Calculated properties

vdW-DF2 gives ilmenite-type NaNbO3 in R-3 (+2% biaxial (0001) strain at constant perpendicular cell length) a total energy per atom referenced to zero strain of 8.433 meV atom⁻¹ and a mean in-plane stress (negative in compression) of 5.045 GPa.
DFT (r2SCAN) gives Ruddlesden–Popper Sr3Ti2O7 (strained +0.75% in shear between [100] and [001]) a total energy per atom referenced to zero strain of 0.188 meV atom⁻¹ and a stress in shear of 0.623 GPa.